With DD-RSH-CAM, we obtain for substitutional In on the Zn site in ordered Mg0.25Zn0.75Se (No. 215) (alloy with an ordered atomic arrangement) a r_min(In–Se), charge state q = +1 of 2.57 Å, a Δr(In) from the lattice site, q = +1 of 0.01 Å, a r_min(In–Se), charge state q = -1 of 2.81 Å and a Δr(In) from the lattice site, q = -1 of 0.84 Å.